First-principles data

InMe3 adsorbed on amorphous SiO2 with 4.1 F per nm² (coverage 0.69 per nm², intact) was studied in HSE06-D3//r2SCAN+rVV10 (remark: not checked against measurements; one small patch, and a learned potential made the glass; the surface is metastable, as it has a lower form), where its adsorption energy (negative if bound) equals -0.67 eV.
Within DFT (LDA), polar orthorhombic (Pca21) HfO2 with In on 3.12% of the cation sites and Nb on 3.12% of the cation sites (stress-free, one quasi-random Hf30InNbO64 cell, single domain, axis 1 the long one and 3 along the polarization as counted from fluorite) (remark: not checked against measurements) is found to have a piezoelectric constant d33 of -2.5 pm/V, a piezoelectric constant d31 of -1.8 pm/V, a piezoelectric constant d32 of -1.7 pm/V, a piezoelectric constant d15 of -1.7 pm/V, a piezoelectric constant d24 of 7.5 pm/V and a piezoelectric constant d33,f of a clamped film (along c) of -3.69 pm/V.